## C2H6Cl2SO [P21, No. 4]
MGGAC results
computed energy band gap: 3.04 eV

## C10H14O4Pt [P-1], -0.5% biaxial strain in the (001) plane
r²SCAN0 results
computed energy band gap: 4.47 eV

## Na3SF [Pm-3m, No. 221]
evGW@r²SCAN results
computed energy band gap: 5.74 eV

## CdAl4Se7 [C2/c, No. 15]
evGW0@r²SCAN results
computed energy band gap: 2.30 eV

## BaInAlF6 [P312, No. 149]
HSE06 hybrid DFT results
computed energy band gap: 4.98 eV

## gray As, (0001) biaxial strain, ε∥ = +2.4%, ε⊥ = 0
B3PW91 results
computed energy band gap: 0.00 eV
experimental value: unstrained As (amorphous): band gap = 1.18 eV (300 K)

## Rh2Cu7 [Fmmm, No. 69], using the Rh2Pt7 cell parameters
DFT (PBEsol) results
computed energy band gap: 0.00 eV

## Zr3Rh2Ga4 [P-6, No. 174], 8 GPa
HSE06 hybrid DFT results
computed energy band gap: 0.00 eV

## BeZnSe2 [Cm, No. 8]
HSE06 hybrid DFT results
computed energy band gap: 3.46 eV

## C7H5F2NO [P21, No. 4], 2 GPa
rVV10 results
computed energy band gap: 3.40 eV

## ScCu2GeP [I4mm]
HSEsol results
computed energy band gap: 0.00 eV

## HfTiP [P-62m, No. 189]
LAK results
computed energy band gap: 0.00 eV

## Cu3Se2 [R32], +1.2% biaxial strain in the (0001) plane
AM05 results
computed energy band gap: 0.00 eV

## Rb2TeBr2Cl2I2 [C2/m, No. 12], -4.5% strain along [010], no Poisson relaxation
MN12-SX results
computed energy band gap: 2.28 eV

## InGaO3 [Cmc21]
MN15-L results
computed energy band gap: 2.45 eV
experimental value: InGaO3 (β-Ga2O3 type, C2/m): band gap = 3.3 eV (approximate)

## La4RuNi3 [Pmm2]
HSEsol results
remark: doubtful: it relaxed to a cell whose proportions differ from the given one's by over 8%
computed energy band gap: 0.00 eV